According to r2SCAN+rVV10, tetragonal InBi (001) with an orthorhombic AuSn4 (001) overlayer has a work of interfacial separation of 0.505 J/m², a minimum interfacial distance of 2.95 Å and a ΔΦ (AuSn4 relative to InBi) of -0.140 eV.
According to r2SCAN+rVV10 with HSE06 band edges, a cubic CoCr2O4 (111)/tetragonal PtS (110) junction has a valence-band offset (CoCr2O4 minus PtS) of -0.879 eV and a conduction-band offset (CoCr2O4 minus PtS) of 1.41 eV.